According to PBE0-D3(BJ)//ωB97X-D3(BJ), the gas-phase reaction GeCl₂F₂ + HF → GeClF₃ + HCl (remark: the same calculation in ωB97M-V missed its lab check on activation energies) has a singlet TS enthalpy relative to isolated reactants (T = 298 K) of 87.7 kJ mol⁻¹. At the DFT (LDA) level, zinc blende BeO with Mg on 25% of the cation sites (stress-free, one quasi-random Be36Mg12O48 cell) (remark: the same calculation in HSE06 missed its lab check) shows a computed bandgap (counting any defect levels) of 5.7 eV. According to DD-PBE0 on HSE06 geometries, a F interstitial defect adjacent to Ga-site Al in hexagonal GaN (charge 0, spin 1/2, about Cs symmetry, nucleus: Ga with 4 N at 1.96 to 1.97 Å, 2.56 Å from the atom with the most spin) (remark: this charge is never the stable one) has an e²qQ/h for ⁶⁹Ga of 4.02 MHz and a N↑ − N↓ in the atom's Voronoi cell of 0.001 electrons. According to DFT-PBEsol, the band of the antisymmetric C-H stretch of CH3 bonded to Al (2 modes per cell) at the reacting site after the step AlMe3 → AlMe2* + Me* on pristine Rh(111) slab (1.0 nm² cell) (remark: the product may have lower forms) has a d_avg of the bonds involved in the stretching mode of 1.103 Å. According to rev-vdW-DF2//r2SCAN+rVV10, the etch step (*Si)Ge(OH)3 + H2O(g) + H2O(g) → *SiH + Ge(OH)4(g) + H2O(g) (H2O breaking the last Ge-Si back bond, with a second H2O as the proton's relay; once the site has reacted with 2 H2O) on Si0.5Ge0.5(100)-(2×1), with one H on each dimer atom (at the Ge that starts bonded to O at 1.78, O at 1.79, O at 1.80 and Si at 2.40 Å, whose 2.40 Å bond breaks, 1.22 nm² cell) (remark: not checked against measurements; one random arrangement of the alloy) has a combined adsorption energy E_ads of both molecules in the pre-reaction complex (negative if favourable) of -0.95 eV. At the r2SCAN molecular dynamics level, the recoil ejection of S from the surface of bare zinc-blende ZnS(110) (kick along the outward normal to the S atom, which has 4 S-Zn bonds to the surface and lies 2.05 Å below the highest atom, 1.22 nm² cell at 0 K, one trajectory after a recoil of 10.14 eV) shows a potential energy gain after 7.01 fs of 1.05 eV, a potential energy gain after 14.68 fs of 2.64 eV, a potential energy gain after 23.01 fs of 3.07 eV, a potential energy gain after 32.09 fs of 4.64 eV, a potential energy gain after 43.26 fs of 6.40 eV and a potential energy gain after 56.77 fs of 7.20 eV. At the RPBE-D3//r2SCAN+rVV10 level, pyridine adsorbed on α-quartz SiO2(10-10) with 7.6 vicinal silanols per nm² (coverage 0.76 per nm², intact) (remark: the same calculation in r2SCAN+rVV10 missed its lab check) shows an E_slab+ads − E_slab − E_ads,free of -0.75 eV. According to RPBE//r2SCAN+rVV10, the etch step (*Si)SiBr3 + Br(g) → *Si• + SiBr4(g) (Br• breaking the last Si-Si back bond; once the site has reacted with 2 HBr) on (111) surface of silicon with one H atop every top-layer Si atom (1.15 nm² cell) (remark: not checked against measurements; its electronic state is in doubt; the path was followed in a higher electronic state; without the halogen atom's spin-orbit coupling) has an E(adsorbed products) − E(separated reactants) of -2.67 eV.